Computed values

Crystal	Symmetry	System	Method	Calculated smallest direct gap [eV]
GeSi2N4	P21/m	ε_biax = +1% in the (001) plane	DFT-PBEsol	3.919
LaLuAl2O6	P21/c	-	HSE03	4.585
GeSc4Te7	P-3m1	-	DFT (LDA)	0.965
Na3HI2	P4/mmm	-	HSE06@PBE	4.800